r2SCAN+rVV10//rev-vdW-DF2 run on surface reaction COOH_ads → CO2_ads + H_ads on single-crystal Ir(111) (remark: not checked against measurements) finished: reaction energy with each species adsorbed separately = 0.40 eV
ωB97X-D3(BJ) run on gaseous ReOF2⁺, triplet, cation of: difluorooxorhenium (remark: a ground state's spin is unsure) finished: Re–O interatomic distance = 1.631 angstrom, center–ligand internuclear distance R(Re–F) = 1.809 angstrom, ∠F–Re–F = 120 deg, angle subtended at Re by F and O = 120 deg
DFT-r2SCAN run on low-density amorphous InGaZnO4 (5.53 g/cm³), Zn atom (bonded to 4 O at 1.91 to 1.97 Å), quenched, defect-free, sample ID 1 (remark: such values missed their lab check; a learned potential made the glass) finished: C_Q (e²qQ/h) of ⁶⁷Zn = 43.0 MHz, EFG asymmetry parameter η = 0.30
r2SCAN+rVV10 run on wurtzite GaN doped with 33.3% In on the cation sites, (0001) film, ε_xx = ε_yy = +3%, single SQS cell (Ga32In16N48), single ferroelectric domain finished: piezoelectric tensor component e33 at fixed internal coordinates = -0.72 C/m², ion-relaxation contribution to e33 = 2.15 C/m², C33 (clamped-ion) = 362 GPa